Compound & Space group & Case & observed & Method & Remark & IP [eV] \\
\hline
NaZnSb & P4/nmm & (100) surface, 8.8 Å film & - & DFT-r2SCAN & - & 3.55 \\
PtPdSe$_2$S$_2$ & Pc, No. 7 & atomically thin sheet, layer count 2 & - & HSE06@PBE & - & 5.72 \\
ordered Sn$_{0.5}$Ge$_{0.5}$Bi$_2$Se$_2$Te$_2$ & - & neutral Se vacancy (site 1 of 4) in a sheet, supercell of 28 atoms & - & DFT-PBEsol & doubtful & 4.89 \\
Bi$_2$Te$_3$ & R$\bar{3}$m, No. 166 & atomically thin sheet, 1L & Bi2Te3 (R-3m): ionisation energy = 5.3 eV (photoemission threshold) & DFT-PBE & - & 5.31 \\
Al2GeSiO7 & Cm & (010) surface, 11.8 Å film & - & DFT (LDA) & - & 7.35 \\
PbSnSSe(11$\bar{2}$0) slab & R3m, No. 160 & slab thickness = 8.5 Å & - & DFT-PBE & - & 4.53 \\
KSnAs(10$\bar{1}$0) slab & P6$_3$mc, No. 186 & slab thickness = 3.6 Å & - & DFT-HSE06 & - & 4.58 \\
GaAl2PAs2 & Imm2 & (010) surface, 12.0 Å film & - & HSE06@PBE & - & 5.67 \\
Al$_3$BN$_4$ & - & atomically thin sheet & - & r2SCAN+D4 & - & 5.57 \\
BaTiNi$_2$Sb$_2$(11$\bar{2}$0) slab & R3m, No. 160 & slab thickness = 6.4 Å & - & DFT-PBE & - & 3.52 \\
Bi$_5$SbTe$_9$ & - & neutral Te vacancy (site 5 of 9) in a sheet, supercell of 30 atoms & - & LAK & - & 5.00 \\
WSSe & R3m & sheet, 2 layers & - & DFT (LDA) & doubtful & 5.53 \\
BiSbSeTe$_2$ & R3m, No. 160 & atomically thin sheet, 1L & - & r2SCAN+D3(BJ) & doubtful & 5.30 \\
ordered MgSe$_{0.4}$Te$_{0.6}$(100) slab & C2/m, No. 12 & slab thickness = 18.3 Å & - & DFT-PBEsol & - & 5.22 \\
ordered InP$_{0.5}$Sb$_{0.5}$(11$\bar{2}$0) slab & P3m1, No. 156 & slab thickness = 13.3 Å & - & DFT-PBE & - & 4.66 \\
Si$_5$C$_3$Ge$_2$(100) slab & C2, No. 5 & slab thickness = 7.6 Å & - & DFT-PBEsol & - & 4.40 \\